Q: What does DFT (r2SCAN) give for Pd-site Mg in Cu3Au-type PdCu$_3$ (substituted fraction x = 1/8)?
A: The lattice parameter a is 3.677 Å, the average distance from the dopant site to its 12 nearest neighbors is 2.614 Å and the ΔV$_{atom}$/V$_{atom}$ is 0.405 %.

Task: estimate the DFT (r2SCAN) result for calcium rhodium oxide (CaRh$_3$O$_4$) (Pm$\bar{3}$n).
Answer: lattice parameter a 5.682 Å

Task: estimate the DFT (r2SCAN) result for P-site Te in NiAs-type aluminium phosphide (P6$_3$/mmc) (substituted fraction x = 1/18).
Answer: lattice parameter a 3.614 Å, length of lattice vector c 5.783 Å, average distance from the dopant site to its 6 nearest neighbors 2.754 Å and ΔV$_{atom}$/V$_{atom}$ 2.639 %

Task: estimate the DFT (r2SCAN) result for Pb substituting for Ti (site 1 of 2) in Ti6NbMoC4 (R3m) (1 in 12).
Answer: lattice parameter a 6.162 Å, length of lattice vector c 14.92 Å, average distance from the dopant site to its 3 nearest neighbors 2.671 Å and ΔV$_{atom}$/V$_{atom}$ 3.175 %

Q: What does DFT (r2SCAN) give for Si-site As (site 2 of 3) in GeSi$_6$ (I4$_1$/amd) (x_As = 4.17%)?
A: The lattice parameter a is 3.872 Å, the length of lattice vector c is 38.33 Å, the average distance from the dopant site to its 4 nearest neighbors is 2.435 Å and the ΔV$_{atom}$/V$_{atom}$ is 0.190 %.

Q: What does DFT (r2SCAN) give for Sn substituting for Al in SrAlSi2 (P-3m1) (25% Sn)?
A: The lattice parameter a is 4.175 Å, the length of lattice vector c is 12.48 Å, the average distance from the dopant site to its 4 nearest neighbors is 2.600 Å and the ΔV$_{atom}$/V$_{atom}$ is 2.917 %.

Task: estimate the DFT-PBEsol result for rutile iridium dioxide.
Answer: lattice parameter a 4.479 Å, length of lattice vector c 3.156 Å, density ρ 11.76 g/cm^3, mean nearest-neighbour distance 1.955 Å and smallest interatomic separation 1.955 Å
When it is measured, a = 4.49, c = 3.14 Å (rutile) and the density is 11.66 g/cm³ (tetragonal).

Q: What does DFT (r2SCAN) give for Sb-site Si in lanthanum yttrium antimonide (La$_2$YSb$_2$) (P4/mbm) (substituted fraction x = 1/16)?
A: The lattice parameter a is 8.443 Å, the length of lattice vector c is 4.439 Å, the average distance from the dopant site to its 9 nearest neighbors is 3.269 Å and the ΔV$_{atom}$/V$_{atom}$ is -0.777 %.